Simulation summary

Within a mean-field microkinetic model on r²SCAN+rVV10//rev-vdW-DF2 (worse than guessing on published processes), thermal ALD of CuAl2 on Al-terminated θ-CuAl2(001) from Cu(hfac)2, then Al(C2H5)3 (doses: 10 Pa for 2 s then 100 Pa for 10 s, with 5 s purges, hfac: hexafluoroacetylacetonate) (remark: this model missed its lab check; the precursor already loosens a ligand as it lands; the model has no sink for the precursor's carbon, so any that stays limits growth; saturation is unsure, as dense layers rebuild the surface; no growth of CuAl2, with solid Al2O3 favoured; that may be false, as this functional puts deposition too far uphill) is found to have a net Al growth per cycle at 100 °C of 0.00 atoms/nm², a net Cu growth per cycle at 100 °C of 0.00 atoms/nm², a net Al growth per cycle at 200 °C of 0.00 atoms/nm², a net Cu growth per cycle at 200 °C of 0.00 atoms/nm², a net Al growth per cycle at 300 °C of 0.00 atoms/nm² and a net Cu growth per cycle at 300 °C of 0.00 atoms/nm².